Calculated properties

| Crystal | Space group | System | Functional | Remark | Integrated spin magnetization in the atom's Voronoi volume [electrons] |
|---|---|---|---|---|---|
| corundum (aluminum(III) oxide) | - | C on the O site next to Ge on the Al site (C_O–Ge_Al), charge 0, spin 1/2, about C1 symmetry, nucleus: C with 1 Ge at 1.83 Å and 3 Al at 1.91 to 2.03 Å, part of the defect and with the most spin | r2SCAN on HSE06 geometries | - | 0.744 |
| m-hafnium(IV) oxide | - | C on the O site next to Ta on the Hf site (C_O–Ta_Hf), charge -2, spin 1/2, on the O site with 4 Hf at a mean 2.20 Å, about C1 symmetry, nucleus: Hf with 7 O at 2.05 to 2.26 Å, 3.43 Å from the atom with the most spin | DD-PBE0 on HSE06 geometries | - | 0.010 |
| 3C-gallium monophosphide | - | N on the P site next to a vacancy on the P sublattice (N_P–V_P), charge 0, spin 1/2, about C1 symmetry, nucleus: Ga with 1 N at 2.03 Å and 3 P at 2.38 to 2.40 Å, 3.39 Å from the atom with the most spin | DD-PBE0 on HSE06 geometries | this charge is never the stable one | 0.017 |
| monoclinic zirconium(IV) oxide | P2_1/c | Ga on the Zr site next to Ta on the Zr site (Ga_Zr–Ta_Zr), charge +1, spin 1/2, about C1 symmetry, nucleus: Ta with 7 O at 1.95 to 2.26 Å, part of the defect, 4.1 Å from the atom with the most spin | r2SCAN on HSE06 geometries | a lower, rearranged state exists | -0.001 |